According to HSE06, the Hᵢ–Hᵢ center in baddeleyite-type hafnium(IV) oxide (charge -1, spin 1/2, about Ci symmetry, nucleus: Hf with 2 H at 2.05 to 2.49 Å and 7 O at 2.07 to 2.28 Å, 2.05 Å from the atom with the most spin, mean of 2 alike) (remark: hardly checked against measurements for such a metal; this charge is never the stable one; the orbital term is left out, and may be large; the isotropic part lacks core polarization) has an A_iso(¹⁷⁷Hf) of 65.0 MHz and an axial part (A∥ − A_iso)/2 of the ¹⁷⁷Hf hyperfine tensor of 8.86 MHz.